According to r2SCAN ΔSCF on r2SCAN+rVV10 geometries, an N atom (in C9H24N3Zr; bonded to 2 C and Zr; one of 2 alike) of the adsorbed product of the step O-H* + Zr(NEtMe)4 → O-Zr(NEtMe)3* + HNEtMe on hydroxylated monoclinic ZrO2(001), with 7.5 bridging OH per nm² (coverage 0.93 per nm²) (remark: not checked against measurements; the product may have lower forms) has a core-level N 1s binding-energy shift (relative to N bonded to 2 C and Zr in gaseous Zr(NEtMe)4) of -0.36 eV, an initial-state part of the N 1s shift (relative to N bonded to 2 C and Zr in gaseous Zr(NEtMe)4) of 0.52 eV and a final-state (screening) part of the N 1s shift (relative to N bonded to 2 C and Zr in gaseous Zr(NEtMe)4) of -0.88 eV.